Computed values

According to DFT-r2SCAN, MgGeAs2 (magnesium germanium arsenide) [I-42d, tetragonal] has a calculated energy gap of 1.18 eV. At the r2SCAN+rVV10 level, monoclinic molybdenum ditelluride shows a current spin polarization (I_maj − I_min)/(I_maj + I_min) of 0.00 %, a root mean square Fermi velocity of 2.19 10⁵ m/s, an ω_p,min over all directions of 0.79 eV, a resistivity scaling figure of merit ρ_0 × λ of 113.0 10⁻¹⁶ Ω m², a resistivity × electron MFP, best axis of 97.3 10⁻¹⁶ Ω m² and a ρ × λ (worst-case axis) of 158.0 10⁻¹⁶ Ω m². According to r2SCAN+rVV10, alpha-Ti2Se has a compression modulus of 142 GPa. At the r2SCAN+rVV10 level, lutetium tantalum oxide (LuTa7O19) [P-6c2, hexagonal] shows an enthalpy of formation of -3.22 eV/atom. At the DFT-r2SCAN level, hafnium chromium boride (HfCrB4) [Cmmm, orthorhombic] shows an average volume per atom of 8.9 Å³ per atom. At the a thermal average over PBEsol's bands (fitted to HSE06's, with spin-orbit coupling) level, MgCdGe2P4 [I-4, tetragonal] shows a hole conductivity effective mass (HSE06 bands) of 0.492 m0. According to DFT-r2SCAN, the (211) face of VOs intermetallic [Pm-3m, cubic] has an E_surf of 3.06 J m⁻². According to DFT-r2SCAN, titanium aluminum carbide (Ti6Al2C) [P-3m1, trigonal] has a root mean square Fermi velocity of 1.70 10⁵ m/s, a plasma energy along the a direction of 1.48 eV, a b-axis plasma frequency of 1.48 eV and a plasma energy along the c direction of 2.64 eV. At the linear response in r2SCAN level, lanthanum platinum germanide (La2PtGe) [P21/m, monoclinic] shows a λ of 0.27. According to DFT-r2SCAN, titanium indium hydride (Ti6In2H) [Fm-3m, cubic] has a highest magnetic moment on any atom of 0.66 Bohr magnetons, a μ_0M_s of 0.00 T, a magnitude of the spin polarization at the Fermi level of 0.00 % and a ferromagnetic stabilization energy relative to the lowest competing magnetic order of -14 meV per magnetic atom. At the DFT-r2SCAN level, BaRhBi2 intermetallic [Cmcm, orthorhombic] shows an enthalpy of formation of -0.66 eV/atom. According to DFT-r2SCAN, Hf2CAs [P63/mmc] has a total magnetic moment per atom of 0.00 μB/atom. According to DFT-r2SCAN, the (102) AgCu2SbSe4 surface [I-42m, tetragonal] has a workfunction of 5.43 eV. At the DFT-r2SCAN level, cerium platinum antimonide (Ce3Pt3Sb4) [I-43d, cubic] (temperature: 600, carriers: electrons, doping: 19) shows a clamped-ion permittivity ε_∞ used for AMSET transport calculations of 38.9. At the DFT-HSE06 level, potassium palladium oxide (KPd2O3) [R-3m, rhombohedral] (carriers: holes) (remark: or more) shows a m_h* (HSE06, no SOC, heaviest direction) of 50 m0. According to Boltzmann equation in PET-OMat, on a structure that the potential relaxed and DFT didn't, Co2FeO4 (iron cobaltite) [Imma, orthorhombic] (temperature: 300, grain: 50) (remark: without scattering by spins) has a κ_L along b at room temperature (BTE, MLIP) of 26.00 W/m-K, a lattice contribution to the c-axis thermal conductivity at room temperature from Boltzmann transport theory with a machine learning potential (MLP) of 26.69 W/m-K and a κ_l,avg (grain size 50 nm, 300 K, MLIP-BTE) of 9.49 W/m-K. At the r2SCAN+U level, Na2USe3 [C2/m] shows an enthalpy of formation of -1.52 eV/atom. At the DFT-r2SCAN level, neodymium iridium boride (NdIr2B2) [Fddd, orthorhombic] shows a volumetric mass density of 12.17 g cm⁻³, a ΔE vs. competing phases of -61 meV/atom and a density of states at the Fermi level of 0.40 per eV per atom. According to r2SCAN+rVV10, calcium cadmium fluoride (CaCdF4) [P4/mmm, tetragonal] has a volumetric mass density of 4.84 g cm⁻³, a ΔE vs. competing phases of 3 meV/atom and an E_coh of 4.59 eV/atom. At the rev-vdW-DF2 level, As2TeSe2 [C2/m, monoclinic] shows a total magnetic moment per atom of 0.00 μB/atom. According to DFT-r2SCAN, dysprosium aluminum germanide (Dy2AlGe) [Amm2, orthorhombic] has a volumetric mass density of 7.49 g cm⁻³, a ΔE vs. competing phases of 28 meV/atom and a density of states at the Fermi level of 0.34 per eV per atom. At the r2SCAN, calibrated level, MgFeGe2O6 [C2/c] shows a ⁵⁷Fe isomer shift of 1.09 mm/s. According to r2SCAN+rVV10, scandium molybdenum oxide (Sc6MoO12) [R-3, rhombohedral] has a volumetric mass density of 4.35 g cm⁻³, a ΔE vs. competing phases of -13 meV/atom and an E_coh of 6.98 eV/atom. According to DFT-r2SCAN, CaLa2Co intermetallic [R3m, rhombohedral] (remark: the magnetic order is undecided) has a total magnetic moment per atom of 0.09 μB/atom.